amorphous InGaZnO4 with 6.9 OH per nm², surface Ga atom (bonded to 3 O, and to O of the adsorbate; 1.3 Å below the adsorbate-free surface's top heavy atom) beside intact adsorbed CO2, coverage 0.86 per nm² / PBEsol ΔSCF on r²SCAN+rVV10 geometries (remark: its lab check passed, but had no case like this; one small patch, and a learned potential made the glass; the surface is metastable, as it has a lower form; at best metastable, as a reacted form is lower; a bond of the surface opens) / Ga 2p3/2 binding energy shift relative to the substrate peak: 0.72 eV